| formula | symmetry | system | functional | result |
|---|---|---|---|---|
| GaGeH3CO3 | P-31c, #163 | - | r2SCAN+D4 | mass density 3.21 g/cc; decomposition energy (negative if stable) 39 meV atom⁻¹ |
| As3 Zr1 | P21/m, #11 | treated as non-magnetic | r2SCAN+D4 | mass density 6.55 g/cc; density of states at the Fermi energy 0.155 per eV per atom |